Computed values

## SnGeSSe3, sheet
LAK results
remark: doubtful
ionization energy: 6.1 eV